Simulation summary

According to PET-OMat-S (machine-learned potential), Al5P3As2 (R3m, rhombohedral) has a bulk modulus of 76 GPa.

According to GAM, Ti2N2O (Cmc21) has a bulk modulus of 96 GPa.

At the MACE-MPA-0 (machine-learned potential) level, CoMn3B2 (Fmm2) shows a bulk modulus of 224 GPa.

At the PBEsol level, SrMg2SbBi (P3m1, trigonal) shows a bulk modulus of 38 GPa.

At the PBEsol level, ScTiCu4SiAl (P4/mmm, tetragonal) shows a bulk modulus of 141 GPa.

At the PET-OMAD-S (machine-learned potential) level, Sn5SSe2Te2 (R3m) shows a bulk modulus of 48 GPa.

At the LDA level, Sc3AlSi2 (Immm, orthorhombic) shows a bulk modulus of 102 GPa.

At the PBEsol level, MgGa2SnN4 (Pmm2, orthorhombic) shows a bulk modulus of 150 GPa.

According to PET-OMat-S (machine-learned potential), AgAlTe2 (P-4m2, tetragonal) has a bulk modulus of 43 GPa.

According to PBEsol, Cs2TiSe3 (Cmcm, orthorhombic) has a bulk modulus of 23 GPa.

According to PBEsol, Zr3Ru6Sn2Ge (Immm, orthorhombic) has a bulk modulus of 217 GPa.

According to PET-OMAD-S (machine-learned potential), CsCuS (P63/mmc, hexagonal) has a bulk modulus of 45 GPa.